Simulation summary

Crystal	Symmetry	System	Theory	Remark	Result
host In-O bond close to the interface of an amorphous Al2O3 film on amorphous InGaZn4O7	-	2.0 Å into the amorphous InGaZn4O7 from interface 2, total charge 0, reaction: In-O + H2 → In-H + H-O	HSE06 + transition-state theory with a kT/h prefactor	one path at one site in one model; not checked against measurements	base-10 logarithm of the zero-point-corrected forward rate in s⁻¹ at 125 °C 4.7; base-10 logarithm of the zero-point-corrected forward rate in s⁻¹ at 400 °C 8.3; log10(k_reverse [s⁻¹]) at 125 °C, incl. ZPE 6.2; log10(k_reverse [s⁻¹]) at 400 °C, incl. ZPE 9.2
amorphous HfO2 surface bearing 6.7 OH groups per nm²	-	reaction O-H* + Ru(EtCp)2 → O-Ru(EtCp)* + EtCpH (Ru(EtCp)2 = bis(ethylcyclopentadienyl)ruthenium) at a full inhibitor layer of aniline (bound by aniline + OH* → C6H6N* + H2O; 4.2 per nm²), less one molecule per cell,, 1.19 nm² cell	ωB97M-V//r2SCAN+rVV10	not checked against measurements; one patch of a glass that a learned potential made	reaction energy from the separated reactants to the adsorbed products 0.71 eV; overall energy change of reaction from isolated reactants to isolated products 1.60 eV
Lu3Cu3Ga8	Immm	r2SCAN structure, axes a < b < c	r2SCAN with spin–orbit coupling + Boltzmann transport with a constant mean free path	not checked against measurements	transverse orbital magnetoresistance ratio averaged over three axes for field times mean free path of 100 T nm 3.7 %; transverse orbital magnetoresistance ratio averaged over three axes for field times mean free path of 1000 T nm 74 %; longitudinal orbital magnetoresistance Δρ/ρ at Bℓ = 100 T nm, averaged over three axes 1.5 %; longitudinal orbital magnetoresistance Δρ/ρ at Bℓ = 1000 T nm, averaged over three axes 25 %
gaseous ZrHCl	-	name: chlorohydridozirconium	binary-encounter-Bethe (BEB) theory on Hartree-Fock orbitals with an ωB97M-V threshold	not checked against measurements; Hartree-Fock's electronic state may differ from DFT's	electron-impact ionisation rate coefficient for Maxwellian electrons at kT = 2 eV 7.7e-16 m³/s; electron-impact ionisation rate coefficient for Maxwellian electrons at kT = 3 eV 4.2e-15 m³/s; electron-impact ionisation rate coefficient for Maxwellian electrons at kT = 5 eV 2e-14 m³/s; electron-impact ionisation rate coefficient for Maxwellian electrons at kT = 10 eV 8.2e-14 m³/s
the gas-phase reaction BH2OCH(CH2N(CH3)2)(CH3) → BH2OCHCH2N(CH3)2 + CH3	-	-	a collision-limit estimate on PBE0-D3(BJ) with Lindemann falloff	not checked against measurements	log10 of an upper bound on the rate constant in s⁻¹ at 300 °C, in 100 Pa of N2 -11.0
antipolar orthorhombic Pbca Hf0.5Zr0.5O2 with a silicon cation fraction of 6.25%	-	clamped to the polar phase's (001) plane at -3% biaxial strain, in its own lowest orientation, one quasi-random Hf15Zr15Si2O64 cell	r2SCAN+rVV10	not checked against measurements	total energy difference with respect to the Pca2_1 ferroelectric film -20.4 meV per formula unit
gas-phase reaction SbH2(iPr) → SbH + C3H8	-	-	transition-state theory on CCSD(T)//PBE0-D3(BJ)	not checked against measurements; the products need a change of spin	log10[k∞(200 °C)/s⁻¹] -5.7; log10[k∞(300 °C)/s⁻¹] -2.4; log10[k∞(400 °C)/s⁻¹] 0.0
La in place of Ga at the 180° domain wall on (10-10) in wurtzite GaN	-	the zigzag inversion boundary IDB*, charge 0, one defect per 99 Å² of wall, wall moving held flat	HSE06 on r2SCAN+rVV10 geometries	not checked against measurements	E_a for the wall step through the defect, easier direction 3.488 eV; energy barrier for the domain wall to step through the defect in the harder direction 3.761 eV; overall energy barrier for the domain wall to pass the defect, easier direction 3.630 eV; E_a for domain-wall motion past the defect (overall, hard direction) 3.761 eV; clean-wall barrier for an equal wall area 3.425 eV
amorphous InGaZnO_x (In/Ga/Zn molar ratio 2/1/1)	-	In atom (bonded to 5 O; 3.64 Å from the defect) at interstitial H (charge +1; as a hydroxyl; nearest metals Zn at 2.5 Å, Ga at 2.5 Å, In at 2.6 Å, Ga at 2.7 Å and In at 2.8 Å)	HSE06 on r2SCAN geometries	such values missed their lab check, which had only other elements; a learned potential made the glass	indium-115 quadrupolar coupling C_Q -197 MHz
perovskite-type CaTiO3 with 2 Y and 1 vacancy, both on the Ca sublattice, per 8 formula units	-	lowest arrangement found, stress-free, space group Pm, pseudocubic axes a ≤ b ≤ c	GGA-PBEsol	the same calculation in r2SCAN+rVV10 missed its lab check; the perovskite cell's tilts and polarity may come from its cation order; the cell is polar, so this may be a frozen ferroelectric's response	a-axis soft-mode frequency 78 cm^-1; frequency of the soft mode polarized along b 117 cm^-1; soft-mode frequency (E ∥ c) 154 cm^-1; soft-mode fraction of the ionic dielectric constant along a 0.65; fractional soft-mode contribution to ε_ion along b 0.47; Δε_soft/ε_ion along c 0.12
the aqueous cleavage of the Si-O bond of Si(NHSiH3)(OSiH3)(OH)-OSiH3 (a cluster model of silicon oxynitride) by water (helped by H3PO4)	-	3 further explicit waters, etchant at 1 mol/L, associative path	ωB97M-V/SMD//B3LYP-D4	this method missed its lab check	gas-phase electronic component of the free-energy barrier at 25 °C 87.7 kJ/mol; continuum solvation correction ΔΔG_solv to the free-energy barrier at 25 °C -84.4 kJ/mol; zero-point vibrational energy (ZPVE) contribution to the Gibbs energy of activation at 25 °C 11.5 kJ/mol; ΔH_therm contribution to ΔG‡(25 °C) -5.3 kJ/mol; −TΔ‡S (25 °C) 69.6 kJ/mol
one zinc atom on an unsupported, defect-free monolayer of 1H-MoSe2	-	where it lands, in a periodic sheet of 81 atoms	HSE06+rVV10 on r2SCAN+rVV10 geometries	-	absolute HOMO level on the vacuum scale, atom side -5.77 eV; ε_LUMO relative to E_vac on the atom's side -3.87 eV